| Crystal | Symmetry | Case | Functional | Remark | Surface energy [J/m²] |
|---|---|---|---|---|---|
| O2 Ta1 Ti4 | P6₃/mmc, #194 | (101̄2) facet | r2SCAN | perhaps lowered by a distortion | 2.15 |
| AgBi5Ta4O18 | Pmc21 | (111) surface | r2SCAN | - | 0.95 |